| Crystal | Space group | System | Method | Remark | Result |
|---|---|---|---|---|---|
| Ba4PoTe3 | Pm-3m, no. 221 | +0.8% (001) biaxial strain | PBEsol | - | strain energy Es 1.362 meV/atom; mean in-plane stress σ∥ (positive = tensile) 0.628 GPa |
| 2H-YCuO2 | P6_3/mmc, no. 194 | -0.5% (0001) biaxial strain | r²SCAN+rVV10 | - | strain energy Es 0.481 meV/atom; mean in-plane stress σ∥ (positive = tensile) -1.023 GPa |
| GaAlB2N4 | Pm, no. 6 | +3% (010) biaxial strain | r2SCAN | - | strain energy Es 30.08 meV/atom; mean in-plane stress σ∥ (positive = tensile) 19.01 GPa |
| InGa5Sb6 | R3 | -1% biaxial strain in the (0001) plane | PBEsol | - | strain energy Es 2.165 meV/atom; mean in-plane stress σ∥ (positive = tensile) -1.196 GPa |
| HfGeO4 | I41/a | +2.4% uniaxial strain along [100], other dimensions held | PBEsol | doubtful: two programs disagree under PBEsol | strain energy Es 7.579 meV/atom |
| Mg3ZnO4 | R-3m | -1.5% uniaxial strain along [0001], other dimensions held | r2SCAN | - | strain energy Es 2.564 meV/atom; uniaxial stress σ (positive in tension) -5.628 GPa |
| ScGaAl2N4 | P-42m, no. 111 | -4.5% strain applied along the [001] axis | AM05 | - | strain energy Es 7.867 meV/atom; uniaxial stress σ (positive in tension) -4.281 GPa |
| In3AlAs2Sb2 | Cmm2, no. 35 | +0.5% strain applied along the [010] axis | BEEF-vdW | - | strain energy Es 0.154 meV/atom; uniaxial stress σ (positive in tension) 0.310 GPa |
| MgAl2O4 spinel | Fd-3m | -3% biaxial strain in the (110) plane, other dimensions held | PBEsol | - | strain energy Es 27.17 meV/atom; mean in-plane stress σ∥ (positive = tensile) -15.69 GPa |
| wurtzite ZnO | P63mc | +1.6% biaxial strain in the (10-10) plane | LDA | - | strain energy Es 3.510 meV/atom; mean in-plane stress σ∥ (positive = tensile) 3.282 GPa |
| LaNiO2 | P4/mmm, no. 123 | biaxially strained by -2.4% in the (001) plane, cell otherwise fixed | HSEsol | doubtful | strain energy Es 21.38 meV/atom; mean in-plane stress σ∥ (positive = tensile) -12.50 GPa |
| SrCa2As2 | P-3m1, no. 164 | +2.4% (0001) biaxial strain | PBEsol | - | strain energy Es 6.399 meV/atom; mean in-plane stress σ∥ (positive = tensile) 1.367 GPa |
| CoPt2Ni | P2/m, no. 10 | +2.4% (001) biaxial strain | EAM (force field) | - | strain energy Es 14.94 meV/atom; mean in-plane stress σ∥ (positive = tensile) 7.553 GPa |
| Ge2As2Te5 | P-3m1 | -0.75% uniaxial strain along [11-20] | r²SCAN+rVV10 | - | strain energy Es 0.392 meV/atom; uniaxial stress σ (positive in tension) -0.612 GPa |
| InGa2AlAs4 | Pmm2 | +0.8% biaxial strain in the (001) plane | r2SCAN | - | strain energy Es 1.038 meV/atom; mean in-plane stress σ∥ (positive = tensile) 0.852 GPa |
| CuInGeS4 | I-4, no. 82 | +3% (100) biaxial strain | r2SCAN | - | strain energy Es 8.076 meV/atom; mean in-plane stress σ∥ (positive = tensile) 1.867 GPa |
| CdSbP | C2, no. 5 | +1.5% [100] uniaxial strain, lateral dimensions fixed | MACE-MPA-0 (machine-learned potential) | - | strain energy Es 0.977 meV/atom; uniaxial stress σ (positive in tension) 0.742 GPa |
| BaLuO6I | P312, no. 149 | +1% (0001) biaxial strain | r2SCAN | - | strain energy Es 2.236 meV/atom; mean in-plane stress σ∥ (positive = tensile) 2.159 GPa |
| ZnSiN2 (zinc silicon nitride) | R3m, no. 160 | -1% (10-10) biaxial strain | BLYP+D3(BJ) | - | strain energy Es 2.403 meV/atom; mean in-plane stress σ∥ (positive = tensile) -3.691 GPa |
| yttrium orthoaluminate perovskite | - | +1.2% strain applied along the [100] axis | SevenNet-l3i5 (machine-learned potential) | - | strain energy Es 1.000 meV/atom; uniaxial stress σ (positive in tension) 2.547 GPa |
| ZrTiO4 | C2 | +3% biaxial strain in the (001) plane, other dimensions held | PET-MAD-S 1.6 (machine-learned potential) | - | strain energy Es 23.11 meV/atom; mean in-plane stress σ∥ (positive = tensile) 8.649 GPa |
| hexagonal Gd2O3 | P-3m1 | +3.38% shear strain between [1-100] and [0001] | MACE-MPA-0 (machine-learned potential) | - | strain energy Es 3.283 meV/atom; σ_shear 2.162 GPa |
| BeZnSeTe | Pmm2, no. 25 | +0.5% strain applied along the [001] axis | rMS-RPBEl | - | strain energy Es 0.134 meV/atom; uniaxial stress σ (positive in tension) 0.343 GPa |
| TaW5 | Cmmm | -3.6% uniaxial strain along [001], other dimensions held | EAM (force field) | - | strain energy Es 33.55 meV/atom; uniaxial stress σ (positive in tension) -19.10 GPa |